Q: What does r2SCAN give for a neutral Li interstitial in MgIrZn2O6 (space group R3) (40-atom cell)?
A: The N(E) within ~0.4 eV of EF is 0.538 states/eV per atom.

Task: estimate the optPBE-vdW result for MoW2Pt6Cu3 (space group Cmmm, no. 65).
Answer: N(E) within ~0.4 eV of EF 0.565 states/eV per atom and mixing energy relative to WPt2Cu and MoPt2Cu in the P4/mmm structure -1.507 meV atom⁻¹

Task: estimate the r2SCAN result for a Cu-for-Mg substitution (site 1 of 5) in Mg15Y (space group P-6m2, no. 187) (1 of 45 replaced).
Answer: N(E) within ~0.4 eV of EF 0.440 states/eV per atom

Task: estimate the PBEsol result for a Hf-for-Au substitution in TiAu4 (space group I4/m, no. 87) (x_Hf = 6.25%).
Answer: N(E) within ~0.4 eV of EF 0.703 states/eV per atom